Calculated properties

compound & space group & system & functional & remark & result \\
\hline
tungsten silicide (WSi₂) & I4/mmm & Mg hopping between interstitial positions & r2SCAN & - & magnetic moment of Mg (at the transition state) 0.0 μB; relaxation volume (at the transition state) 28.6 Å³; shortest Mg-Si distance (at the transition state) 2.31 Å; shortest Mg-W distance (at the transition state) 2.47 Å \\
enol Hacac on the unpassivated cobalt (0001) surface & - & undissociated, 1.19 molecules/nm² & rev-vdW-DF2 & the same calculation in r2SCAN+rVV10 missed its lab check & adsorption energy (negative if bound) -1.12 eV \\
O vacancy with added H near the amorphous Al₂O₃/amorphous InGaZnO₄ interface & - & in the amorphous InGaZnO₄, 2.4 Å away from interface 1 & r2SCAN & one site in one model; the passivant doesn't stay bonded at the defect; this method missed its lab check & O-H bond length (charge state +3) 1.007 Å; harmonic O-H stretch wavenumber (charge state +3) 2899 cm-1; harmonic O-D stretch wavenumber (charge state +3) 2111 cm-1 \\
hydroxylated wurtzite ZnO(0001), with 5.6 bridging OH per nm² & - & surface O atom (bonded to 2 H and Zn; donating an H bond to F, donating an H bond to O; 0.6 Å above the adsorbate-free surface's top heavy atom) beside reacted HF (split into F (on Zn) and H (on O)), coverage 0.92 per nm² & r2SCAN ΔSCF on r2SCAN+rVV10 geometries & its lab check passed, but had no case like this; the slab has an unscreened polarization field; other products may be lower & final-state (screening) part of the O 1s shift (relative to the substrate's own line) 1.82 eV \\
gaseous AsH2 & - & name: arsenic dihydride & ωB97M-V//ωB97X-D3(BJ) & - & adiabatic ionization energy 9.31 eV \\
amorphous In-Ga-Zn oxide (In:Ga:Zn = 3:1:2) & - & O atom (bonded to 1 In, 1 Ga and 2 Zn at 1.91 to 2.13 Å), defect-free, quenched sample 2 & LAK on r2SCAN geometries & such values missed their lab check; a learned potential made the glass & quadrupole coupling C_Q of ¹⁷O -2.01 MHz \\
rutile-type TiO₂ & - & (101) film strained 50% of the way to the lattice of RuO2, space group P21/c, the ideal rutile cell's axes, single domain at 0 K and fixed strain & LDA & the same calculation in r2SCAN+rVV10 missed its lab check; functionals disagree over twofold along one direction; undoped rutile TiO2 comes out much too soft & mean static permittivity 205; static permittivity normal to the film 268; static permittivity along a 190; static permittivity along b 153; static permittivity along c 271 \\
neutral Al atom interacting with a neutral Si atom in vacuum & - & lowest state found, φ defined by V(r) = (Z_1Z_2e²/4πε_0r)φ(r) & scalar-relativistic r2SCAN & not checked against measurements & screening function (1.5 Å apart) 0.00412; screening function (1.6 Å apart) 0.00249; screening function (1.8 Å apart) 0.000230; screening function (2 Å apart) -0.00124; screening function (2.2 Å apart) -0.00211 \\